{"compound": "cobalt atom replacing aluminum at the Σ3 [11̄0](111) symmetric tilt grain boundary in RhAl of CsCl type", "system": "one impurity atom per 0.61 nm²", "method": "RPBE", "remark": "not checked against measurements", "E_seg at the most stable segregation site, relative to a substitutional site in bulk RhAl (negative if bound) [eV]": -0.18}